First-principles data

With r²SCAN+rVV10, we obtain for bare Ta(110) following oxygen adsorption, 9.8 × 10¹⁴ cm⁻² O added (0.92 nm² supercell) (remark: from a provisional projection) an average ICOHP of the O-Ta bonds for added O coordinated to 3 Ta of -4.66 eV and a mean BO(O–Ta) by ICOBI, added O bonded to 3 Ta of 0.57.